First-principles data

* YScO2(O2) [No. 8]: derived from HSE06, and from the Bethe-Salpeter equation (on r2SCAN's bands, from G0W0's gap), with any spin-orbit correction lowest bright exciton energy (incl. any SOC shift) 5.09 eV
* Ba3WO6 [No. 225]: derived from HSE06, and from the Bethe-Salpeter equation (on r2SCAN's bands, from G0W0's gap), with any spin-orbit correction lowest bright exciton energy (incl. any SOC shift) 3.94 eV